Simulation summary

compound, symmetry, case, functional, remark, result
HfC, Fm-3m, "ruthenium diffusing by the vacancy mechanism, C-site species + V_C pair, chemical-potential range cut off by elemental precipitation or spontaneous vacancies, stability against other compounds not imposed", r2SCAN, this method missed its lab check; diffusion in real samples may be far faster, "activation energy of diffusion with equilibrium vacancies, Hf-rich 2.30 eV; activation energy of diffusion with equilibrium vacancies, C-rich 3.74 eV"
RhSi, Pnma, "germanium diffusing by the vacancy mechanism, at a Si lattice site with a paired Si vacancy, cell axes ordered b < a < c, rich limits bounded by the pure elements or by spontaneously forming vacancies, no competing compounds included", PBEsol on r2SCAN geometries, the same calculation in r2SCAN missed its lab check; diffusion in real samples may be far faster, "activation energy of diffusion with equilibrium vacancies, Rh-rich 2.47 eV; activation energy of diffusion with equilibrium vacancies, Si-rich 4.24 eV"
TaSi2, P6222, "osmium diffusing by the vacancy mechanism, Ta-site species + V_Ta pair, chemical-potential range cut off by elemental precipitation or spontaneous vacancies, stability against other compounds not imposed", optB86b-vdW on r2SCAN geometries, the same calculation in r2SCAN missed its lab check; an upper bound; diffusion in real samples may be far faster, "activation energy of diffusion with equilibrium vacancies, Ta-rich 8.43 eV; activation energy of diffusion with equilibrium vacancies, Si-rich 7.07 eV"
Ni2Al3, P-3m1, "vanadium diffusing by the vacancy mechanism, Al-site species + V_Al pair, chemical-potential range cut off by elemental precipitation or spontaneous vacancies, stability against other compounds not imposed", PBEsol on r2SCAN geometries, the same calculation in r2SCAN missed its lab check; an upper bound; diffusion in real samples may be far faster, "activation energy of diffusion with equilibrium vacancies, Ni-rich 2.74 eV; activation energy of diffusion with equilibrium vacancies, Al-rich 3.77 eV"
V2AlC, P63/mmc, "Mg migration by the vacancy mechanism, on Al's site, paired with a vacancy of Al", optB86b-vdW on r2SCAN geometries, the same calculation in r2SCAN missed its lab check; diffusion in real samples may be far faster, equilibrium-vacancy diffusion activation energy with μ_Al set to bulk Al 3.72 eV
Ti2AlN, P63/mmc, "La migration by the vacancy mechanism, on Al's site, paired with a vacancy of Al", PBEsol on r2SCAN geometries, the same calculation in r2SCAN missed its lab check; diffusion in real samples may be far faster, equilibrium-vacancy diffusion activation energy with μ_Al set to bulk Al 3.28 eV
NiAl, Pm-3m, "bismuth diffusing by the vacancy mechanism, Al-site species + V_Al pair, chemical-potential range cut off by elemental precipitation or spontaneous vacancies, stability against other compounds not imposed", RPBE on r2SCAN geometries, the same calculation in r2SCAN missed its lab check; an upper bound; diffusion in real samples may be far faster, "activation energy of diffusion with equilibrium vacancies, Ni-rich 2.09 eV; activation energy of diffusion with equilibrium vacancies, Al-rich 3.13 eV"
NbAl3, I4/mmm, "iron diffusing by the vacancy mechanism, Al-site species + V_Al pair, chemical-potential range cut off by elemental precipitation or spontaneous vacancies, stability against other compounds not imposed", r2SCAN, this method missed its lab check; diffusion in real samples may be far faster, "activation energy of diffusion with equilibrium vacancies, Nb-rich 3.10 eV; activation energy of diffusion with equilibrium vacancies, Al-rich 3.74 eV"
Ni2Si, Pnma, "tungsten diffusing by the vacancy mechanism, at a Ni lattice site with a paired Ni vacancy, cell axes ordered b < a < c, rich limits bounded by the pure elements or by spontaneously forming vacancies, no competing compounds included", optB86b-vdW on r2SCAN geometries, the same calculation in r2SCAN missed its lab check; diffusion in real samples may be far faster, "activation energy of diffusion with equilibrium vacancies, Ni-rich 2.78 eV; activation energy of diffusion with equilibrium vacancies, Si-rich 1.98 eV"
Ti2CN, I41/amd, "potassium diffusing by the vacancy mechanism, alloy with ordered site occupancy, diffusing atom at a Ti lattice site, forming a pair with a missing Ti atom", r2SCAN, this method missed its lab check; diffusion in real samples may be far faster, equilibrium-vacancy diffusion activation energy with μ_Ti set to bulk Ti 9.78 eV
ScAl, Pm-3m, "manganese diffusing by the vacancy mechanism, Al-site species + V_Al pair, chemical-potential range cut off by elemental precipitation or spontaneous vacancies, stability against other compounds not imposed", optB86b-vdW on r2SCAN geometries, "the same calculation in r2SCAN missed its lab check; the whole cell distorts, so it may depend on the cell's size; an upper bound; diffusion in real samples may be far faster", "activation energy of diffusion with equilibrium vacancies, Sc-rich 3.15 eV; activation energy of diffusion with equilibrium vacancies, Al-rich 4.10 eV"
Mo, Im-3m, "beryllium diffusing by the vacancy mechanism, occupying the Mo lattice site, associated with a missing Mo atom", r2SCAN, this method missed its lab check on differences between solutes, intrinsic diffusion activation energy (equilibrium vacancies) 4.40 eV; Q at fixed vacancy concentration 1.29 eV
WSi2, I4/mmm, "calcium diffusing by the vacancy mechanism, Si-site species + V_Si pair, chemical-potential range cut off by elemental precipitation or spontaneous vacancies, stability against other compounds not imposed", optB86b-vdW on r2SCAN geometries, the same calculation in r2SCAN missed its lab check; may not be converged with the cell's size; diffusion in real samples may be far faster, "activation energy of diffusion with equilibrium vacancies, W-rich 1.98 eV; activation energy of diffusion with equilibrium vacancies, Si-rich 2.44 eV"
Ni3Si, Pm-3m, "zinc diffusing by the vacancy mechanism, Ni-site species + V_Ni pair, chemical-potential range cut off by elemental precipitation or spontaneous vacancies, stability against other compounds not imposed", RPBE on r2SCAN geometries, the same calculation in r2SCAN missed its lab check; an upper bound; diffusion in real samples may be far faster, "activation energy of diffusion with equilibrium vacancies, Ni-rich 2.19 eV; activation energy of diffusion with equilibrium vacancies, Si-rich 1.62 eV"
Ru2Al3, I4/mmm, "zirconium diffusing by the vacancy mechanism, Zr_Ru + V_Ru start, lowest-energy pair with Zr on the Al site, rich limits from the elemental phases or spontaneous vacancy formation, competing phases ignored", RPBE on r2SCAN geometries, the same calculation in r2SCAN missed its lab check; diffusion in real samples may be far faster, "activation energy of diffusion with equilibrium vacancies, Ru-rich 4.89 eV; activation energy of diffusion with equilibrium vacancies, Al-rich 3.21 eV"
W2C, P-31m, "beryllium diffusing by the vacancy mechanism, W-site species + V_W pair, chemical-potential range cut off by elemental precipitation or spontaneous vacancies, stability against other compounds not imposed", RPBE on r2SCAN geometries, the same calculation in r2SCAN missed its lab check; diffusion in real samples may be far faster, "activation energy of diffusion with equilibrium vacancies, W-rich 3.69 eV; activation energy of diffusion with equilibrium vacancies, C-rich 3.64 eV"